We ran MACE-MPA-0 (machine-learned potential) on ScLaSi2O7 (C2) and found that its volume per atom is 13.1 Å³ per atom.